When the reaction Si-H + HCl → Si-Cl + H2 of one molecule with one Si-H bond in hydrogenated a-SiC containing 42 atom % H (Si40C44H60 supercell) (attack at Si bearing 1 H and 3 C, leaving H attached to 1 Si, one 1.51 Å bond chosen as representative) is calculated with r²SCAN+rVV10 (remark: not checked against measurements; the glass is a bond-switching model), the encounter complex energy relative to the infinitely separated molecule and glass is 0.06 eV.